First-principles data

[TASK] an O vacancy with added 2 H near the interface of amorphous Al2O3 on amorphous SiO2, 0.5 Å into the amorphous SiO2 from interface 1 (remark: one site in one model; a metastable level in HSE06; the passivant doesn't stay bonded at the defect; a nearby site is lower; a lower state of another sort isn't counted; the same calculation in HSE06 missed its lab check): +1/0 CTL referenced to the VBM of amorphous Al₂O₃ = 0.23 eV
[HSE06 hybrid DFT] O vacancy in the interfacial region of orthorhombic HfO₂(100) on amorphous Al₂O₃, interface 2, 0.1 Å deep in orthorhombic HfO₂, 1 bonds to Al and 2 to Hf (remark: one site in one model; a metastable level; this method missed its lab check): +1/0 CTL referenced to the VBM of amorphous Al₂O₃ = 3.40 eV, depth of the (+1/0) defect level below the conduction band edge of amorphous Al₂O₃ = 2.04 eV, trap energy above the o-HfO₂ valence band maximum, 0/-1 transition = 5.54 eV, adiabatic (0/-1) trap level below the orthorhombic HfO₂ conduction band = 0.49 eV, 0/-1 CTL referenced to the VBM of amorphous Al₂O₃ = 5.04 eV, depth of the (0/-1) defect level below the conduction band edge of amorphous Al₂O₃ = 0.40 eV
[HSE06 hybrid DFT] near-interfacial indium vacancy in the Al₂O₃/In₀.₅Ga₀.₅As(110) system, In₀.₅Ga₀.₅As side of interface 2, 7.0 Å in, lower In₀.₅Ga₀.₅As (110) face against Al₂O₃, 4 As first neighbours (remark: one site in one model; a metastable level; this method missed its lab check): -1/-2 CTL referenced to the VBM of amorphous Al₂O₃ = 3.76 eV, depth of the (-1/-2) defect level below the conduction band edge of amorphous Al₂O₃ = 1.68 eV
[HSE06 hybrid DFT] Zr on Al's site near the interface of amorphous ZrO2 on amorphous Al2O3, 0.8 Å into the amorphous Al2O3 from interface 1, at a site bonded to 5 O (remark: one site in one model; the glass itself may hold the carrier; includes a wider rearrangement of the stack; not converged with the cell's size; this method missed its lab check): 0/-1 CTL referenced to the VBM of amorphous Al₂O₃ = 4.44 eV, depth of the (0/-1) defect level below the conduction band edge of amorphous Al₂O₃ = 0.99 eV